- H_i at the a-SiO$_{2}$/a-InGaZnO$_{4}$ interface (model no. 2), amorphous InGaZnO$_{4}$ layer, 0.8 Å away from interface 2, bonded to 1 oxygen when the charge is +1, and to 1 gallium and 1 indium when it is -1: HISS (remark: one site in one model; shallow levels aren't counted) thermodynamically stable charge state for all Fermi levels in the gap of amorphous InGaZnO$_{4}$ 1 e